Computed values

Li2InAlSSe3 (space group #1); HSE06 hybrid DFT; E_f: -1.2 eV atom⁻¹